| Compound | Space group | Theory | Density of states N(E) averaged over approximately E_F ± 0.4 eV [states/eV per atom] |
|---|---|---|---|
| AlMg | No. 166 | PBE+D4 | 0.402 |